Simulation summary

PBE gives In6C3TeS2 in Cm an E_mix (ref. In2CTe and In2CS, both R3m) of 6.460 meV/atom.